DFT results

Q: What does RPBE give for a 6-atom Sb cluster on Pt(111) (lowest form found, unreacted with the surface) (remark: the same calculation in r2SCAN+rVV10 missed its lab check; a larger cell may hold a lower, longer shape)?
A: The energy per atom to break the cluster up completely into isolated adatoms on the surface is -0.54 eV, the energy to remove one atom from the cluster as an isolated adatom is -0.89 eV and the E$_{b}$ = (E$_{slab}$ + n E$_{atom}$ − E$_{cluster}$/slab)/n is 3.65 eV.

Task: estimate the HISS result for chromium at the zinc position in cubic ZnS (total magnetization (μB): 4 for q = 0, 5 for q = -1) (remark: such barriers missed their lab check, and real ones can be far lower).
Answer: classical e⁻ capture barrier (CCD curve crossing, q$_{initial}$ = 0) 0.24 eV and Marcus barrier height for electron trapping at the defect with charge 0 0.25 eV

Task: estimate the ωB97M-V//r²SCAN+rVV10 result for the reaction Zr* + 4 F* + SiCl4(g) → Zr vacancy + ZrF3Cl(g) + SiFCl3(g) at a top Zr atom (originally bonded to 6 F; already out on the surface, 6.4 Å from its lattice site) on F-terminated m-ZrO$_{2}$($\bar{1}$11) (18.0 F nm⁻²) (reconstructed surface, 1.33 nm² cell) (remark: r2SCAN+rVV10 missed its lab check on which materials etch; the surface has many rebuilt forms, and lower ones may exist; the surface is metastable, as it has a lower form).
Answer: overall reaction energy, normalized per atom removed 2.23 eV

Task: estimate the optB86b-vdW on r²SCAN geometries result for chromium diffusing by the vacancy mechanism in RhAl (Pm$\bar{3}$m) (substitutional on the Rh site, paired with V_Rh) (remark: not checked against measurements; an upper bound; activation energies built on it missed their lab check).
Answer: activation energy for migration in three dimensions 3.38 eV and highest saddle-point energy for solute jumps, relative to the most stable solute–vacancy pair 3.00 eV